Compound & Symmetry & Case & Method & Result \\
\hline
EuScZn$_{4}$ & Pmmm, No. 47 & - & PBEsol & calculated VBM–CBM gap 0.00 eV \\
ordered RbCd$_{0.5}$Zn$_{0.5}$F$_{3}$ & Fm-3m, No. 225 & - & MS2 & effective mass of electrons 0.43 m0 \\
ordered Cd$_{0.5}$Mg$_{0.5}$S & R3m, No. 160 & - & vdW-DF-C09 & volume 24.0 Å^3/atom \\
Co$_{4}$Ga$_{3}$Ge & P4/mmm, No. 123 & +1% uniaxial strain along [110] & r²SCAN & electronic DOS in a window of about ±0.2 eV centered on the Fermi energy 0.390 states/eV per atom; spin polarisation in the vicinity of the Fermi level 26.63 %; maximum site-projected spin moment 0.780 μ_B; total energy per atom referenced to zero strain 0.751 meV atom⁻¹; uniaxial stress σ (positive in tension) 2.018 GPa \\